First-principles data

crystal  space group  functional  result
Mn2CuAl3 intermetallic  P4/mmm  r2SCAN  permittivity at 633 nm (ε1) -1.9; permittivity at 633 nm (ε2) 21
KPuGeSe4  P21  r2SCAN+rVV10  sizes of spin moments (with spin-orbit coupling, Pu) 4.68 μB; net spin moment (with spin-orbit coupling) 4.85 μB per formula unit
barium bismuth iridium oxide Ba2BiIr3O12  C2/m  r2SCAN  states at the Fermi level per eV per atom of its element (Ba 5d) 0.047; states at the Fermi level per eV per atom of its element (Bi 6s) 0.069; states at the Fermi level per eV per atom of its element (Bi 6p) 0.088; states at the Fermi level per eV per atom of its element (Ir 5d) 0.88; states at the Fermi level per eV per atom of its element (O 2p) 0.23
strontium yttrium iron oxide Sr3YFe2O8  Cm  r2SCAN+U  formation energy -2.70 eV/atom